Computed values

## tetragonal Ti₂HfCN₂ (space group #139), (110)-oriented surface, 8.8 Å film
r2SCAN results
density of states within about 0.2 eV of the Fermi level: 0.288 states/eV per atom

## monoclinic Hf₂V₂CN₃ (space group #12), (010)-oriented surface, 7.7 Å film
LDA results
density of states within about 0.2 eV of the Fermi level: 0.648 states/eV per atom

## orthorhombic NbMo₂ (space group #69), (100)-oriented surface, 4.8 Å film
LDA results
density of states within about 0.2 eV of the Fermi level: 1.457 states/eV per atom

## LiHg₃, slab cut parallel to the (0001) plane, about 7 Å thick, with Au for the outermost Hg
WC results
density of states within about 0.2 eV of the Fermi level: 0.350 states/eV per atom

## tetragonal PtZnAl₄ (space group #97), (100)-oriented surface, 6.1 Å film
PBE results
remark: doubtful
density of states within about 0.2 eV of the Fermi level: 0.549 states/eV per atom

## Ti6C5N (space group C2/m), (010) surface, 13.5 Å film
r2SCAN results
density of states within about 0.2 eV of the Fermi level: 0.276 states/eV per atom

## magnesium, slab cut parallel to the (101̄1) plane, about 11 Å thick
PBE+D3(BJ) results
density of states within about 0.2 eV of the Fermi level: 0.436 states/eV per atom

## orthorhombic ordered W₀.₇₅Mo₀.₂₅ (space group #71), (010)-oriented surface, 8.9 Å film
r2SCAN results
density of states within about 0.2 eV of the Fermi level: 0.697 states/eV per atom

## hexagonal TiMoN₂ (space group #187), (112̄0)-oriented surface, 5.7 Å film
PBE results
density of states within about 0.2 eV of the Fermi level: 0.751 states/eV per atom

## CsCl-type VMn
revPBE results
density of states within about 0.2 eV of the Fermi level: 0.342 states/eV per atom
mean Fermi velocity: 5.328 10⁵ m/s

## Hf2CN (space group P-3m1), (10-10) surface, 5.5 Å film
r2SCAN+SOC results
density of states within about 0.2 eV of the Fermi level: 0.690 states/eV per atom

## PdNi3, (110) film, about 8 Å thick ({111} on the underlying cubic axes)
PBE results
density of states within about 0.2 eV of the Fermi level: 1.693 states/eV per atom
spin polarisation near the Fermi level: -80.30 %
largest spin moment on one atom: 0.751 μB

## Fe2NiNO (space group I4mm), (110) surface, 4.0 Å film
PBE results
remark: doubtful
density of states within about 0.2 eV of the Fermi level: 0.843 states/eV per atom

## BaSrGa3Al (space group P3m1), (11-20) surface, 4.4 Å film
LDA results
remark: doubtful
density of states within about 0.2 eV of the Fermi level: 0.512 states/eV per atom

## trigonal AuCuSn₂ (space group #164)
PBEsol results
density of states within about 0.2 eV of the Fermi level: 0.321 states/eV per atom
mean Fermi velocity: 11.34 10⁵ m/s

## orthorhombic dicalcium cuprate (space group #71), (010)-oriented surface, 3.8 Å film
revPBE results
density of states within about 0.2 eV of the Fermi level: 0.616 states/eV per atom

## trigonal ordered PtS₀.₅Se₀.₅Te (space group #156)
PBEsol results
density of states within about 0.2 eV of the Fermi level: 0.319 states/eV per atom

## TiPBr (space group Pmmn), sheet, 2 layers
LDA results
density of states within about 0.2 eV of the Fermi level: 0.199 states/eV per atom

## Bi3Se4 (space group R-3m), sheet, 1 layer
LDA results
density of states within about 0.2 eV of the Fermi level: 0.327 states/eV per atom

## tetragonal tungsten disilicide (space group #139), (001)-oriented surface, 3.9 Å film
PBEsol results
density of states within about 0.2 eV of the Fermi level: 1.126 states/eV per atom

## rhombohedral VAlO₃ (space group #148)
PBEsol results
density of states within about 0.2 eV of the Fermi level: 0.547 states/eV per atom
spin polarisation near the Fermi level: 99.67 %
largest spin moment on one atom: 1.453 μB

## Si3C, (11-20) film, about 8 Å thick, with Ge for the outermost Si
PBE results
density of states within about 0.2 eV of the Fermi level: 0.268 states/eV per atom

## lanthanum dicarbide, slab cut parallel to the (001) plane, about 13 Å thick, with I for the outermost C
r2SCAN results
density of states within about 0.2 eV of the Fermi level: 0.261 states/eV per atom

## monoclinic PtPdGe₂ (space group #11)
PBE results
density of states within about 0.2 eV of the Fermi level: 0.259 states/eV per atom

## orthorhombic VCoSi (space group #62), (100)-oriented surface, 11.9 Å film
PBE results
density of states within about 0.2 eV of the Fermi level: 0.792 states/eV per atom

## rhombohedral CoNiGeSi₃ (space group #160), (112̄0)-oriented surface, 7.6 Å film
r2SCAN results
density of states within about 0.2 eV of the Fermi level: 0.406 states/eV per atom

## rhombohedral ZnSiAsBi (space group #160), (112̄0)-oriented surface, 6.2 Å film
PBEsol results
density of states within about 0.2 eV of the Fermi level: 0.477 states/eV per atom

## β-tin (space group #141)
WC results
density of states within about 0.2 eV of the Fermi level: 0.504 states/eV per atom
mean Fermi velocity: 12.35 10⁵ m/s

## monoclinic Pt₂AgCu₄Al₃ (space group #8), (010)-oriented surface, 6.3 Å film
PBEsol results
density of states within about 0.2 eV of the Fermi level: 0.432 states/eV per atom

## GdFe2Ge2 (space group I4/mmm), (100) surface, 8.0 Å film
PBEsol results
density of states within about 0.2 eV of the Fermi level: 0.815 states/eV per atom
spin polarisation near the Fermi level: -29.88 %
largest spin moment on one atom: 6.717 μB

## hexagonal ReFe₃ (space group #194), (101̄1)-oriented surface, 8.8 Å film
PBE results
remark: doubtful
density of states within about 0.2 eV of the Fermi level: 1.188 states/eV per atom

## trigonal AgCuZn₃ (space group #156), (112̄0)-oriented surface, 6.4 Å film
PBE results
remark: doubtful
density of states within about 0.2 eV of the Fermi level: 0.477 states/eV per atom